Calculated properties

With r2SCAN+D3(BJ), we obtain for rhombohedral BiIn3S2Te4 [R3m] a volume of 29.1 Å³/atom. Calculations on tetragonal CaV2Ga4 [I4/mmm] with r2SCAN-L yield a volume of 16.3 Å³/atom. Calculations on cubic Au4In7Sn [P-43m] with hybrid DFT (HSE06) yield a volume of 23.9 Å³/atom. Calculations on tetragonal LiCuGa2Se4 [I-42m] with DFT (LDA) yield a volume of 21.4 Å³/atom. With rVV10, we obtain for rhombohedral NbZrSnSe6 [R3] a volume of 26.1 Å³/atom. With DFT-PBEsol, we obtain for monoclinic PbZn2CdSe2Te2 [Cm] a volume of 27.1 Å³/atom. Calculations on orthorhombic YNiGe2 [Amm2] with PET-OMat-S (machine-learned potential) yield a volume of 20.4 Å³/atom. With DFT-PBEsol, we obtain for rhombohedral KAg2YCl6 [R-3] a volume of 28.9 Å³/atom.